Calculated properties

An In atom (bonded to 5 O at 2.11 to 2.25 Å) in non-crystalline In–Ga–Zn oxide with [In]:[Ga]:[Zn] = 2:2:1 (defect-free quenched configuration #6) was studied in HSE06 on r²SCAN geometries (remark: such values missed their lab check, which had only other elements; a learned potential made the glass), where its C_Q(¹¹⁵In) equals -180 MHz.
Within HSE06 on r²SCAN geometries, an In atom (bonded to 5 O at 2.05 to 2.22 Å) in a-InGaZnO₄ model prepared by cooling at 270 K/ps (defect-free quenched configuration #2) (remark: such values missed their lab check, which had only other elements; a learned potential made the glass; the sign means little, as η is near 1) is found to have a C_Q(¹¹⁵In) of 252 MHz.